Calculated properties

Calculations on an O atom (bonded to 1 In, 1 Ga and 1 Zn; 3.01 Å from the defect) at an O vacancy (charge 0; the missing O was bonded to 2 In and 2 Zn; nearest metals Zn at 1.7 Å, In at 2.2 Å, In at 2.6 Å, Zn at 3.0 Å and Ga at 3.1 Å) in In-Ga-Zn oxide (amorphous, 1:1:2 metal atomic ratio) with LAK on r2SCAN geometries (remark: such values missed their lab check; a learned potential made the glass) yield a NQCC C_Q for ¹⁷O of 6.68 MHz.

With LAK on r2SCAN geometries, we obtain for an O atom (bonded to 3 In; to 4 In without the defect; 3.28 Å from the defect) at an O vacancy (charge +2; the missing O was bonded to 4 In; nearest metals In at 2.0 Å, In at 2.2 Å, In at 2.3 Å, In at 3.0 Å and Ga at 3.2 Å) in In-Ga-O in the amorphous phase (In:Ga at. ratio 3:1) (remark: such values missed their lab check; a learned potential made the glass) a NQCC C_Q for ¹⁷O of 3.77 MHz.

With r2SCAN with semicore states, we obtain for an O atom (bonded to 3 In and 1 Zn at 2.00 to 2.20 Å) in amorphous InGaZnO4 (a-InGaZnO4) (no defects, quench #2) (remark: such values missed their lab check; a learned potential made the glass) a NQCC C_Q for ¹⁷O of -1.58 MHz.

Calculations on an O atom (bonded to 1 Ga and 2 Zn; 3.48 Å from the defect) at an O vacancy (charge +2; the missing O was bonded to 1 Ga and 2 Zn; nearest metals Zn at 2.0 Å, Ga at 2.0 Å, Zn at 2.5 Å, Zn at 3.2 Å and Ga at 3.2 Å) in Ga-Zn-O in the amorphous phase (Ga:Zn at. ratio 1:5) with LAK on r2SCAN geometries (remark: such values missed their lab check; a learned potential made the glass; the sign means little, as η is near 1) yield a NQCC C_Q for ¹⁷O of -4.01 MHz.

With r2SCAN, we obtain for an O atom (bonded to 2 In and 2 Zn at 1.93 to 2.32 Å) in In-Ga-Zn oxide (amorphous, 5:1:6 metal atomic ratio) (no defects, quench #4) (remark: such values missed their lab check; a learned potential made the glass) a NQCC C_Q for ¹⁷O of 2.80 MHz and a quadrupolar asymmetry parameter η_Q of 0.79.

With LAK on r2SCAN geometries, we obtain for an O atom (bonded to 2 In, 1 Ga and 1 Zn; 3.29 Å from the defect) at an O vacancy (charge +2; the missing O was bonded to 2 In and 1 Zn; nearest metals Zn at 2.1 Å, In at 2.2 Å, In at 2.3 Å, In at 3.3 Å and Zn at 3.5 Å) in In-Ga-Zn oxide (amorphous, 2:1:3 metal atomic ratio) (remark: such values missed their lab check; a learned potential made the glass; the sign means little, as η is near 1) a NQCC C_Q for ¹⁷O of 3.50 MHz.

Calculations on an O atom (bonded to 1 In and 2 Ga; 2.64 Å from the defect) at an O vacancy holding one H (charge +1; as H on metal; the missing O was bonded to 1 In, 1 Ga and 2 Zn; nearest metals Ga at 1.8 Å, Zn at 1.9 Å, In at 2.4 Å, Zn at 2.6 Å and Ga at 3.6 Å) in amorphous In-Ga-Zn oxide (In:Ga:Zn = 1:3:2) with LAK on r2SCAN geometries (remark: such values missed their lab check; a learned potential made the glass) yield a NQCC C_Q for ¹⁷O of 5.30 MHz.

With r2SCAN, we obtain for an O atom (bonded to 1 In, 2 Ga and 1 Zn at 1.88 to 2.10 Å) in In-Ga-Zn oxide (amorphous, 2:2:1 metal atomic ratio) (no defects, quench #7) (remark: such values missed their lab check; a learned potential made the glass) a NQCC C_Q for ¹⁷O of 3.96 MHz and a quadrupolar asymmetry parameter η_Q of 0.79.